Simulation summary

C5H5F3GaN (P2_1/c) | rVV10 | shear modulus (VRH average) 4.12 GPa | aggregate Young's modulus Y (VRH) 11.31 GPa | Poisson's ratio from the Hill-averaged bulk and shear moduli 0.371
CoNi8 (I4/mmm) | SevenNet-0 (machine-learned potential) | shear modulus (VRH average) 80.84 GPa | aggregate Young's modulus Y (VRH) 216.4 GPa | elastic constant C11 353.6 GPa | elastic constant C12 123.9 GPa | elastic constant C13 191.5 GPa | elastic constant C33 288.9 GPa
Ga2Al3BAs6 (Cm) | PET-OMAD-S (machine-learned potential) | shear modulus (VRH average) 40.76 GPa | aggregate Young's modulus Y (VRH) 103.0 GPa | Poisson's ratio from the Hill-averaged bulk and shear moduli 0.263 | empirical Vickers hardness estimate 6.154 GPa | isotropic aggregate V_P 5.337 km s⁻¹ | speed of sound (shear waves, polycrystal) 3.027 km s⁻¹
Sb4TeSe3Cl4 (P3m1) | PET-OMAD-S+D3(BJ) (machine-learned potential) | shear modulus (VRH average) 14.71 GPa | aggregate Young's modulus Y (VRH) 37.99 GPa | elastic constant C11 61.43 GPa | elastic constant C12 20.25 GPa | elastic constant C13 20.26 GPa | elastic constant C33 36.95 GPa
magnesium metaborate (MgB2O4) (I4/m) | SevenNet-l3i5 (machine-learned potential) | shear modulus (VRH average) 48.40 GPa | aggregate Young's modulus Y (VRH) 108.5 GPa | elastic constant C11 120.5 GPa | elastic constant C12 -46.90 GPa | elastic constant C13 4.79 GPa | elastic constant C33 382.1 GPa
K2GaH5 (P4/mmm) | PET-OMat-S (machine-learned potential) | shear modulus (VRH average) 12.27 GPa | aggregate Young's modulus Y (VRH) 30.17 GPa | elastic constant C11 36.58 GPa | elastic constant C12 2.72 GPa | elastic constant C13 9.75 GPa | elastic constant C33 56.14 GPa
Fe2Pd8Ga (C2/m) | PET-OMat-S (machine-learned potential) | shear modulus (VRH average) 57.63 GPa | aggregate Young's modulus Y (VRH) 121.1 GPa | Poisson's ratio from the Hill-averaged bulk and shear moduli 0.051 | isotropic aggregate V_P 3.340 km s⁻¹ | speed of sound (shear waves, polycrystal) 2.298 km s⁻¹ | θ_D from elastic constants 306.9 K
Ir7Sn (Fm-3m) | r2SCAN | shear modulus (VRH average) 179.9 GPa | aggregate Young's modulus Y (VRH) 456.7 GPa | elastic constant C11 523.1 GPa | elastic constant C12 233.4 GPa | Poisson's ratio from the Hill-averaged bulk and shear moduli 0.269 | isotropic aggregate V_P 5.263 km s⁻¹
PbPtO3 (Cmcm) | PBEsol | shear modulus (VRH average) 49.06 GPa | aggregate Young's modulus Y (VRH) 130.6 GPa | speed of sound (shear waves, polycrystal) 2.056 km s⁻¹ | θ_D from elastic constants 292.8 K
HfNbIr6 (Fm-3m) | SevenNet-0 (machine-learned potential) | shear modulus (VRH average) 60.28 GPa | aggregate Young's modulus Y (VRH) 169.3 GPa | elastic constant C11 381.1 GPa | elastic constant C12 254.1 GPa | elastic constant C44 58.21 GPa | Poisson's ratio from the Hill-averaged bulk and shear moduli 0.405
Hf3PO (Cmcm) | SevenNet-l3i5 (machine-learned potential) | shear modulus (VRH average) 64.30 GPa | aggregate Young's modulus Y (VRH) 171.5 GPa | Poisson's ratio from the Hill-averaged bulk and shear moduli 0.334 | isotropic aggregate V_P 4.584 km s⁻¹ | speed of sound (shear waves, polycrystal) 2.291 km s⁻¹ | θ_D from elastic constants 305.0 K
Cs2MgSnTe4 (I-42m) | r2SCAN | shear modulus (VRH average) 9.41 GPa | aggregate Young's modulus Y (VRH) 23.66 GPa | elastic constant C11 27.95 GPa | elastic constant C12 9.08 GPa | elastic constant C13 6.93 GPa
Sr3MgO4 (Pm-3m) | PBEsol | shear modulus (VRH average) 65.46 GPa | aggregate Young's modulus Y (VRH) 161.7 GPa | elastic constant C11 200.8 GPa | elastic constant C12 52.13 GPa | elastic constant C44 60.13 GPa
Ba4As2O (I4mm) | r2SCAN | shear modulus (VRH average) 19.82 GPa | aggregate Young's modulus Y (VRH) 51.10 GPa | elastic constant C11 73.36 GPa | elastic constant C12 23.84 GPa | elastic constant C13 25.92 GPa
BaSbTe2F (P2_1/c) | SevenNet-l3i5+D3(BJ) (machine-learned potential) | shear modulus (VRH average) 12.44 GPa | aggregate Young's modulus Y (VRH) 32.37 GPa | Poisson's ratio from the Hill-averaged bulk and shear moduli 0.301
BaSrSe2O8 (P-3m1) | LDA | shear modulus (VRH average) 16.59 GPa | aggregate Young's modulus Y (VRH) 45.70 GPa | elastic constant C11 87.17 GPa | elastic constant C12 52.66 GPa | elastic constant C13 45.46 GPa